Computed values

- amorphous HfO2 with 6.7 OH per nm², reaction Hf(NMe2)4 → HfC8H24N4(H)* (in which the surface's O-H bond parts, with what it took from the surface in brackets; Hf(NMe2)4 = tetrakis(dimethylamido)hafnium) at a full inhibitor layer of (dimethylamino)dimethyl(3,3,3-trifluoropropyl)silane (bound by SiMe2(C2H4CF3)(NMe2) + H* → SiC5H10F3* + C2H7N; 1.7 per nm²), 1.19 nm² cell: HSE06-D3(BJ)//r²SCAN+rVV10 (remark: not checked against measurements; one patch of a glass that a learned potential made) apparent activation energy relative to the separated reactants -0.08 eV, activation barrier from the adsorbed state 0.76 eV